DFT results

Formula & Space group & Functional & Result & observed \\
\hline
GaSr & Cmcm & PBEsol with the coupling to phonons & electronic heat capacity coefficient γ$_{el}$ 6.61 mJ/(mol K²) & - \\
HfTl$_2$S$_3$ & P2$_1$/m & DFT (r2SCAN) & net magnetization 0.00 μ_B/atom & - \\
CrB-type TaB & - & DFT (r2SCAN) & calculated energy gap 0.00 eV & band gap = 0 eV (a metal, no gap) \\
SiP$_2$OF$_2$ & P1 & hybrid DFT (HSE06) & calculated E$_g$ (direct) 1.20 eV & - \\
LiMgCd & Cmcm & DFT (r2SCAN) & width of the hyperbolic energy window 0.00 eV; metric chroma (C*) 12; lightness index L* 82; colour coordinate a* -3; CIE 1976 colour parameter b* -11; lowest principal plasma energy 6.35 eV & - \\
ScSe$_2$S & Cmcm & r2SCAN, from the optical spectrum & Drude plasma frequency 7.49 eV & - \\
MgNi2P2 & I4/mmm & DFT (PBEsol) & ρ(300 K) for 8 nm × 8 nm wire 20.6 micro-ohm cm & - \\
SnSbBr & P3m1 & r2SCAN+rVV10 & net magnetization 0.00 μ_B/atom & - \\
Na2CuAs & Cmcm & r2SCAN+rVV10 & formation enthalpy -0.45 eV per atom & - \\
NaBi5S8 & C2/m & r2SCAN+rVV10 & min. optical phonon freq. 20 cm-1; max. Gamma-point phonon frequency (incl. LO/TO splitting) 326 cm-1 & - \\
K$_2$TeO$_3$ & R3 & r2SCAN+rVV10 & net magnetization 0.00 μ_B/atom & - \\
imiterite (HgAg$_2$S$_2$) & P2$_1$/c & DFT (r2SCAN) & formation enthalpy -0.16 eV per atom & - \\
Na$_5$Sb$_4$ & I4/mmm & r2SCAN+rVV10 & width of the hyperbolic energy window 0.73 eV; metric chroma (C*) 3; lightness index L* 88; colour coordinate a* 1; CIE 1976 colour parameter b* -3; lowest principal plasma energy 0.42 eV & - \\
BaAu2GeS4 & I222 & r2SCAN+rVV10 & conduction-band density of states effective mass 0.33 m_e; electron effective mass in the lightest direction 0.27 m_e; heaviest principal electron mass 0.42 m_e; interband spacing to the next-higher band at the electron band edge 1.85 eV; hole DOS mass 0.62 m_e; smallest principal effective mass of holes 0.32 m_e & - \\
MoO$_2$Cl$_2$·H$_2$O & Pmn2$_1$ & r2SCAN+rVV10 & highest zone-centre vibrational wavenumber excluding the longitudinal-optical (LO) shift 3716 cm-1; wavenumber of the most intense Raman band 771 cm-1; absolute Raman efficiency of the dominant line at wavenumbers greater than 50 cm⁻¹ 2589.4 10⁻⁹ per cm and steradian; combined scattering efficiency of all Raman peaks above 50 cm⁻¹ (longitudinal optical phonons omitted) 5364.2 10⁻⁹ per cm and steradian; area of the strongest Raman peak normalized to the total area above 50 cm⁻¹ (LO phonons omitted) 48 % & - \\
Zr$_2$MgS$_3$ & P$\bar{3}$m1 & DFT (r2SCAN) & solar absorptance of a flat surface 48 %; plasmonic quality factor −ε$_1$/ε$_2$ at 633 nm 0.00; reflectance (633 nm) 49 %; visible light transmission (VLT) at 10 nm film thickness 47 %; difference in %R between polarizations (λ = 633 nm) 16 points; second-largest principal plasma energy ħω_p as a fraction of the largest 1 & - \\